Formula, System, Functional, Remark, Result
CO adsorbed on the chlorine-terminated Si0.5Ge0.5(100) surface with a (2×1) dimer reconstruction and a single Cl on each dimer atom, "molecular adsorbate, areal density 0.82 nm⁻²", r2SCAN+rVV10, one random arrangement of the alloy, shortest non-bonded adsorbate O to surface Cl distance 3.37 Å; largest change in C–O bond distance upon adsorption 0.000 Å
"SiPh(OMe)3 adsorbed on Si(100)-(2×1), with one Cl on each dimer atom", "molecular adsorbate, areal density 0.42 nm⁻²", r2SCAN+rVV10, -, shortest non-bonded adsorbate O to surface Cl distance 3.15 Å